Computed values

[a learned potential (on structures that it relaxed and DFT didn't)] pyrochlore Y₂V₂O₇, ion: O, by: vacancy, directions: 3: 3D percolation barrier for oxygen vacancy hopping, computed with a machine-learning force field (MLFF) = 0.22 eV
[a learned potential (on structures that it relaxed and DFT didn't)] CsNiO₂ (I4̄2d, No. 122), ion: O, by: vacancy, directions: 3: 3D percolation barrier for oxygen vacancy hopping, computed with a machine-learning force field (MLFF) = 0.53 eV
[a learned potential (on structures that it relaxed and DFT didn't)] schafarzikite-type NiSb₂O₄, ion: O, by: vacancy, directions: 3 (remark: here with no correction for the supercell's size): 3D percolation barrier for oxygen vacancy hopping, computed with a machine-learning force field (MLFF) = 1.48 eV
[a learned potential (on structures that it relaxed and DFT didn't)] NiSnO₃ (R3c, No. 161), ion: O, by: vacancy, directions: 3: 3D percolation barrier for oxygen vacancy hopping, computed with a machine-learning force field (MLFF) = 1.02 eV
[a learned potential (on structures that it relaxed and DFT didn't)] MgNi7Ge4O16 (R-3m), ion: O, by: vacancy, directions: 3: 3D percolation barrier for oxygen vacancy hopping, computed with a machine-learning force field (MLFF) = 1.52 eV
[a learned potential (on structures that it relaxed and DFT didn't)] PrNiO₃ perovskite (Pnma, No. 62), ion: O, by: vacancy, directions: 3: 3D percolation barrier for oxygen vacancy hopping, computed with a machine-learning force field (MLFF) = 0.96 eV
[a learned potential (on structures that it relaxed and DFT didn't)] LaYAl₂O₆ (Pmn2₁, No. 31), ion: O, by: vacancy, directions: 3: 3D percolation barrier for oxygen vacancy hopping, computed with a machine-learning force field (MLFF) = 0.74 eV
[a learned potential (on structures that it relaxed and DFT didn't)] scheelite-type YVO₄, ion: O, by: vacancy, directions: 3: 3D percolation barrier for oxygen vacancy hopping, computed with a machine-learning force field (MLFF) = 1.14 eV